Computed values

Compound & System & Theory & Remark & Result \\
\hline
polar Pca2_1 Hf0.5Zr0.5O2(001) slab between the Ti faces of two TiN(111) electrodes shorted together & 8 cation layers, ordered alloy, rock-salt TiN pseudomorphic to the film, abrupt, single domain, P = 0 for cubic fluorite, electrode metal of the first plane at the top interface substituted by W, P pointing away from the top interface & TASK on r2SCAN+rVV10 geometries & the same calculation in HSE06 missed its lab check; the film became distorted at an interface & n-type SBH (polarization away from the interface) 1.62 eV; Schottky barrier for electrons ΦBn (P toward the contact) 0.52 eV; hole injection barrier at the electrode from which the polarization points away 3.68 eV; hole barrier height for polarization directed toward the interface 4.78 eV \\
wurtzite Zn0.67Mg0.33O(0001) sandwiched between short-circuited B-terminated TiB2(0001) electrodes & 8-cation-plane alloy film, zigzag-chain minority-cation order, AlB2-type TiB2 strained to match, abrupt contacts, single-domain state & PBEsol with a finer k-mesh on r2SCAN+rVV10 geometries & the same calculation in HSE06 missed its lab check; the electrode is strained by up to 7.3%; an electrode reconstructed; carriers spilled into the film in r2SCAN+rVV10, so barriers and fields reflect a pinned band edge, not the interface & n-type SBH (polarization away from the interface) -1.11 eV; Schottky barrier for electrons ΦBn (P toward the contact) 0.96 eV; hole injection barrier at the electrode from which the polarization points away 2.70 eV; hole barrier height for polarization directed toward the interface 0.62 eV \\
shorted Mo(110)/w-Al0.67Sc0.33N(0001)/W(110) stack, listed bottom/film/top & 8 cation planes thick, ordered alloy with zigzag chains of the rarer cation, bcc Mo and bcc W strained to fit the film, abrupt single-domain model, polarized toward the top interface & HSE06 band edges on the r2SCAN+rVV10 line-up & this method missed its lab check & n-type SBH (polarization away from the interface) 1.43 eV; Schottky barrier for electrons ΦBn (P toward the contact) 1.85 eV; hole injection barrier at the electrode from which the polarization points away 2.84 eV; hole barrier height for polarization directed toward the interface 2.42 eV \\
Mo/o-Hf0.5Zr0.5O2/Mo stack in short circuit ((001)-oriented Pca2_1 film, (110)-oriented metal) & 8 cation planes thick, ordered alloy, bcc Mo strained to fit the film, abrupt single-domain model, polarization relative to cubic fluorite, Al replacing the metal in the top electrode's first plane, P pointing toward the top interface & RPBE on r2SCAN+rVV10 geometries & the same calculation in HSE06 missed its lab check & n-type SBH (polarization away from the interface) 1.28 eV; Schottky barrier for electrons ΦBn (P toward the contact) 0.46 eV; hole injection barrier at the electrode from which the polarization points away 2.85 eV; hole barrier height for polarization directed toward the interface 3.67 eV \\
polar Pca2_1 Hf0.5Zr0.5O2(001) slab between the O faces of two IrO2(100) electrodes shorted together & 10 cation planes thick, ordered alloy, rutile IrO2 strained to fit the film, abrupt single-domain model, polarization counted from cubic fluorite & r2SCAN+rVV10 & the same calculation in HSE06 missed its lab check; the film became distorted at an interface & n-type SBH (polarization away from the interface) 3.68 eV; Schottky barrier for electrons ΦBn (P toward the contact) 1.62 eV; hole injection barrier at the electrode from which the polarization points away 0.91 eV; hole barrier height for polarization directed toward the interface 2.97 eV \\
short-circuited NiAl/PbTiO3/NiAl (001) heterostructure with Ni-terminated NiAl and with PbTiO3 in the tetragonal P4mm phase & film 16 cation planes thick, bottom/top terminal layers TiO2/PbO, CsCl-type NiAl electrodes adopting the film's in-plane lattice parameter, abrupt, single-domain, polarization directed away from the upper interface & RPBE on r2SCAN+rVV10 geometries & the same calculation in HSE06 missed its lab check; carriers spilled into the film in r2SCAN+rVV10, so barriers and fields reflect a pinned band edge, not the interface & n-type SBH (polarization away from the interface) 0.80 eV; Schottky barrier for electrons ΦBn (P toward the contact) -0.44 eV; hole injection barrier at the electrode from which the polarization points away 0.90 eV; hole barrier height for polarization directed toward the interface 2.14 eV \\
a shorted capacitor of wurtzite Ga0.67Sc0.33N (0001) between C-ended TaC(111) electrodes & 8 cation planes thick, ordered alloy with zigzag chains of the rarer cation, rock-salt TaC strained to fit the film, abrupt single-domain model & PBEsol on r2SCAN+rVV10 geometries & the same calculation in HSE06 missed its lab check & n-type SBH (polarization away from the interface) 1.59 eV; Schottky barrier for electrons ΦBn (P toward the contact) 1.88 eV; hole injection barrier at the electrode from which the polarization points away 1.48 eV; hole barrier height for polarization directed toward the interface 1.18 eV \\
a shorted capacitor of polar (Pca21) HfO2 (001) between NiO2-ended LaNiO3(001) electrodes & 8 cation planes thick, cubic perovskite LaNiO3 strained to fit the film, abrupt single-domain model, polarization counted from cubic fluorite & RPBE on r2SCAN+rVV10 geometries & the same calculation in HSE06 missed its lab check; the electrode is strained by up to 6.6%; an electrode reconstructed; sensitive to spin; a band edge is near the Fermi level in r2SCAN+rVV10, so carriers may spill into the film & n-type SBH (polarization away from the interface) 4.40 eV; Schottky barrier for electrons ΦBn (P toward the contact) 4.35 eV; hole injection barrier at the electrode from which the polarization points away 0.14 eV; hole barrier height for polarization directed toward the interface 0.20 eV \\
polar Pca2_1 Hf0.5Zr0.5O2(001) slab between the B faces of two TiB2(0001) electrodes shorted together & 8 cation layers thick, ordered alloy, AlB2-type TiB2 strained to match the film, abrupt interfaces, single domain, polarization relative to cubic fluorite & PBEsol on r2SCAN+rVV10 geometries & the same calculation in HSE06 missed its lab check & Schottky barrier for electrons ΦBn (P toward the contact) 2.70 eV; hole barrier height for polarization directed toward the interface 1.40 eV \\
W/o-HfO2/W stack in short circuit ((001)-oriented Pca2_1 film, (110)-oriented metal) & 8 cation planes thick, bcc W strained to fit the film, abrupt single-domain model, polarization counted from cubic fluorite, with 1 O removed for each outermost cation at its top interface, polarized toward the top interface & RPBE on r2SCAN+rVV10 geometries & the same calculation in HSE06 missed its lab check & n-type SBH (polarization away from the interface) 1.51 eV; Schottky barrier for electrons ΦBn (P toward the contact) 0.66 eV; hole injection barrier at the electrode from which the polarization points away 3.00 eV; hole barrier height for polarization directed toward the interface 3.85 eV \\
polar Pca2_1 ZrO2(001) slab between the Ti faces of two TiN(111) electrodes shorted together & 8 cation planes thick, rock-salt TiN strained to fit the film, abrupt single-domain model, polarization counted from cubic fluorite, with 1 O removed for each outermost cation at its top interface, polarized toward the top interface & PBEsol on r2SCAN+rVV10 geometries & the same calculation in HSE06 missed its lab check; a band edge is near the Fermi level in r2SCAN+rVV10, so carriers may spill into the film; electrons in the film probably pin an interface's barrier; the film became distorted at an interface & n-type SBH (polarization away from the interface) 0.73 eV; Schottky barrier for electrons ΦBn (P toward the contact) 0.16 eV; hole injection barrier at the electrode from which the polarization points away 3.13 eV; hole barrier height for polarization directed toward the interface 3.70 eV \\
bottom W(110) / wurtzite Al0.67Sc0.33N (0001) / top Al(111) capacitor at short circuit & 8 cation planes thick, ordered alloy with zigzag chains of the rarer cation, bcc W and fcc Al strained to fit the film, abrupt single-domain model, polarized away from the top interface & LDA on r2SCAN+rVV10 geometries & the same calculation in HSE06 missed its lab check; an electrode reconstructed & n-type SBH (polarization away from the interface) 0.72 eV; Schottky barrier for electrons ΦBn (P toward the contact) 1.17 eV; hole injection barrier at the electrode from which the polarization points away 2.16 eV; hole barrier height for polarization directed toward the interface 1.71 eV \\